Simulation summary

When In8AlGaAs10 (Cm) is calculated with PET-OMAD-S (machine-learned potential), the volume is 27.1 Å³/atom. We ran DFT (r2SCAN) on tetragonal SnCoLa5 (#123) (biaxially strained by -2.4% in the (001) plane) and found that its density of states within about 0.2 eV of the Fermi level is 1.107 states/eV per atom, its energy relative to the unstrained cell is 8.334 meV/atom and its mean in-plane stress, positive in tension is -1.746 GPa. When AgMnPO5 (P-1) is calculated with DFT (r2SCAN), the calculated smallest direct gap is 0.218 eV. When monoclinic In3AlN3As (#6) is calculated with hybrid DFT (HSE06), the density of states within about 0.2 eV of the Fermi level is 0.056 states/eV per atom.